Computed values

Compound  Space group  Case  Method  Remark  log10 of the sulfur solubility (atoms per host atom) at 100 °C  log10 of the sulfur solubility (atoms per host atom) at 400 °C  log10 of the sulfur solubility (atoms per host atom) at 800 °C
RuSi  Pm-3m  interstitial S, under 1 bar each of H2S and H2, if no compound forms  r2SCAN+rVV10 on rescaled r2SCAN geometries  not checked against measurements; the small cell strains the interstitial, raising its energy  -94.1  -53.1  -34.0